First-principles data

aqueous complexation reaction [TiO(OH)4]²⁻ + C2H2O4 = [TiO(C2O4)(OH)2]²⁻ + 2 H2O, ligand, in any protonation state: oxalate by ωB97M-V/C-PCM//B3LYP-D4 with no outer waters (remark: not checked against measurements, and ωB97M-V/SMD's mean absolute error on binding constants is 8.1 log units) => log K value for the reaction at 25 °C 30.9
reaction [Zr(OH)2(H2O)6]²⁺ + NH2OH ⇌ [Zr(NH2O)(OH)(H2O)5]²⁺ + 2 H2O in aqueous solution, ligand, in any protonation state: hydroxylamine by r2SCAN-D4/SMD//B3LYP-D4 with no outer waters (remark: not checked against measurements, and ωB97M-V/SMD's mean absolute error on binding constants is 8.1 log units) => log K value for the reaction at 25 °C 8.3